Computed values

Calculations on CaPr$_2$Te$_4$ (space group I$\bar{4}$2d, no. 122) with r²SCAN+rVV10 yield a volume of 31.5 Å³ per atom.
Calculations on the (11$\bar{2}$0) ZnInON surface (space group P3m1, no. 156) with r²SCAN+rVV10 yield an ionization potential of 5.53 eV.